Formula & System & Functional & Remark & Shortest Ru–Cu interatomic distance involving the solute [Å] & Shortest Ru–W interatomic distance involving the solute [Å] & Bader charge of the Ru solute [e] & Ruthenium solute atomic volume from Voronoi analysis [Å³] \\
\hline
ruthenium segregated at the Cu(111)∥W(110) coincidence interface & most stable site, 1 solute atom per 1.11 nm² of interface area, commensurate at 10:8 surface cells, rotation 5.3°, ε(W) = -0.3% and -2.3% & r²SCAN & an idealized interface, with no sites tried inside the W & 2.50 & 2.56 & -0.44 & 13.0 \\